r2SCAN+rVV10 gives O substituting for N (next to 1 Al, 2 Ga and 1 In) in InGa5Al2N8 (C222) (1 in 16) a substitution energy of -0.94 eV. PET-OMAD-S+D3(BJ) (machine-learned potential) gives BiSnCsI6 (P-31c) (remark: doubtful: it relaxed to a cell whose proportions differ from the given one's by over 8%) a formation enthalpy of -1.02 eV/atom. PET-OMat-S (machine-learned potential) gives Zr2CoPd3Ge3 (Amm2) a formation enthalpy of -0.59 eV/atom. r2SCAN+rVV10 predicts that the (110) surface of Hf3Cr2N5 (I4/mmm) (8.8 Å film) has a surface energy per unit area of 1.57 J/m². HSE06 gives a MnMg2Se3(100) slab (Imm2) (d_slab = 4.2 Å) (remark: not the ground state) a computed bandgap of 3.31 eV. r2SCAN+SOC predicts that a MoW2Nb(110) slab (Fm-3m) (d_slab = 6.7 Å) has an electron work function of 4.73 eV. r2SCAN gives an IrNaRb2Br6(10-10) slab (P-3m1) (d_slab = 12.7 Å) a CBM depth below vacuum of 3.00 eV. PBEsol predicts that TaSiGe (Fmm2) has a V/N of 15.1 Å3/atom. r2SCAN+D3(BJ) gives a neutral As interstitial in MoAs (P3m1) (36-atom cell, As-rich growth conditions) a ΔE_f of 5.60 eV. PBEsol gives In3PAs2 (Imm2) an incompressibility of 59 GPa. r2SCAN predicts that HgZn2S3 (Cmc21) has a formation enthalpy of -0.72 eV/atom. HSE06 predicts that a neutral Ac vacancy in AcOCl (P4/nmm) (24-atom cell) has a computed max. energy gap near E_F of 3.489 eV, a computed energy separation between the highest filled and lowest empty states of 0.532 eV, a total spin moment per cell of 3 μ_B and a highest spin moment of any atom of 0.578 μ_B.